We ran hybrid DFT (HSE06) on WRu3Si4 (R3) and found that its electronic density of states near the Fermi level (within about 0.2 eV) is 0.324 states/eV per atom.

We ran PET-OMat-S (machine-learned potential) on orthorhombic IrPt2Al3 (Cmmm, #65) (remark: without LO-TO splitting) and found that its maximum zone-center phonon frequency (no LO-TO splitting) is 306 1/cm.